Simulation summary

trigonal In₂SnSTe₂ in P3m1
functional: r2SCAN-L
remark: doubtful: it relaxed to a cell whose proportions differ from the given one's by over 8%
DOS within ~0.2 eV of EF: 0.148 states/eV per atom

orthorhombic Si₄CSn₃ in Pmm2, +2% biaxial strain in the (001) plane, other dimensions held
functional: PBEsol
DOS within ~0.2 eV of EF: 0.209 states/eV per atom
strain energy: 7.894 meV per atom
direction-averaged in-plane stress σip (positive for tension): 2.956 GPa

tetragonal Mo-Cr compound MoCr₈ in I4/mmm
functional: r²SCAN
DOS within ~0.2 eV of EF: 0.603 states/eV per atom

monoclinic rhodium nickel selenide Rh₂NiSe₆ in C2/m
functional: vdW-DF-C09
DOS within ~0.2 eV of EF: 0.418 states/eV per atom

CsZn4As3 in P4/mmm
functional: TPSS
DOS within ~0.2 eV of EF: 0.066 states/eV per atom

LaIr2GeSi in I4mm
functional: LAK
DOS within ~0.2 eV of EF: 0.304 states/eV per atom

Ti3Sb in Pm-3n, -0.8% biaxial strain in the (001) plane
functional: r²SCAN
DOS within ~0.2 eV of EF: 1.580 states/eV per atom
strain energy: 1.987 meV per atom
direction-averaged in-plane stress σip (positive for tension): -2.020 GPa

alpha-Sr₂VO₄ in I4/mmm, +1.5% biaxial strain in the (001) plane, other dimensions held
functional: r²SCAN
DOS within ~0.2 eV of EF: 0.354 states/eV per atom
spin polarisation near the Fermi level: 99.38 %
highest spin magnetic moment among all atomic sites: 1.004 μB
strain energy: 5.608 meV per atom
direction-averaged in-plane stress σip (positive for tension): 4.510 GPa

Au2InBi in P4/mmm, -2.25% uniaxial strain along [100]
functional: rMGGAC
remark: doubtful: the run may have ended in a false, metastable or unconverged electronic or spin state
DOS within ~0.2 eV of EF: 0.423 states/eV per atom
⟨vF⟩: 10.01 10⁵ m/s

Co5Al3 in P3m1
functional: HISS
DOS within ~0.2 eV of EF: 0.212 states/eV per atom
spin polarisation near the Fermi level: 16.15 %
highest spin magnetic moment among all atomic sites: 2.371 μB

Ni2PdCuSn4 in P-3m1
functional: AM05
DOS within ~0.2 eV of EF: 0.497 states/eV per atom

orthorhombic Pb₂CSn in Ama2
functional: mTASK
DOS within ~0.2 eV of EF: 0.250 states/eV per atom

beta-Cr2N in P-31m, -1.6% uniaxial strain along [0001]
functional: r²SCAN
DOS within ~0.2 eV of EF: 0.973 states/eV per atom
strain energy: 1.558 meV per atom
uniaxial tensile stress (negative in compression): -3.830 GPa

rhombohedral FeCuSbAsSe₆ in R3
functional: r²SCAN
DOS within ~0.2 eV of EF: 0.440 states/eV per atom
spin polarisation near the Fermi level: 0.19 %
highest spin magnetic moment among all atomic sites: 1.686 μB

tetragonal Zr₃HfCN₃ in P4/mmm
functional: HSE06
DOS within ~0.2 eV of EF: 0.230 states/eV per atom

Ti8W in I4/mmm, on the lattice of V8W
functional: HSE06
DOS within ~0.2 eV of EF: 1.115 states/eV per atom